Crystal; Symmetry; Method; Energy above hull [meV/atom]; Cohesive energy [eV/atom]; Density [g/cm³]
CsKRhCl6; P312; r2SCAN+rVV10; 130; 3.12; 2.62